Simulation summary

At the DFT-PBEsol level, ScNiO3 [P4mm] (under 3 GPa pressure) shows a density of states N(E) averaged over approximately E_F ± 0.2 eV of 0.281 states/eV per atom. According to vdW-DF-cx, Heusler TiFe2Sn [Fm-3m] (-2.4% biaxial strain parallel to (001)) has a density of states N(E) averaged over approximately E_F ± 0.2 eV of 0.298 states/eV per atom, a mean magnitude of the group velocity on the Fermi surface of 1.646 10⁵ m/s, an energy difference ΔE with respect to the unstrained lattice of 21.54 meV atom⁻¹ and a ⟨σ_∥⟩ (tension positive) of -10.19 GPa.